First-principles data

Calculations on gaseous Cu(acac)(NMe3) (name: (acetylacetonato)(trimethylamine)copper) with ωB97M-V without VV10//ωB97X-D3(BJ) yield a net dipole moment of 3.47 D.
With ωB97X-D3(BJ), we obtain for gaseous TaBrCl4 a net dipole moment of 0.18 D.
Calculations on gaseous Ir(hfac)(NH2)2(CO)2 (hfac: hexafluoroacetylacetonate) with ωB97X-D3(BJ) yield a net dipole moment of 1.37 D.
With ωB97X-D3(BJ), we obtain for gaseous Ir(Me-amd)(C2H5)I(CO) (Me-amd: N,N'-dimethylacetamidinate) a net dipole moment of 7.06 D.